Calculated properties

At the r2SCAN+D3(BJ) level, Ga3TeSe2 (Cm) (+1% biaxial strain in the (001) plane, other dimensions held) shows an avg. NN distance rNN of 2.476 Å, a d_min(Te–first shell) of 2.634 Å and a maximum first-shell Te–neighbour separation r_max of 2.659 Å.

At the r2SCAN level, barium hafnium tin oxide (Ba3Hf2SnO9) (P-3m1) (on the lattice of Ba3Ti2SnO9) shows an avg. NN distance rNN of 2.183 Å and a mean distance between the hafnium site and the 6 closest atoms of 2.026 Å.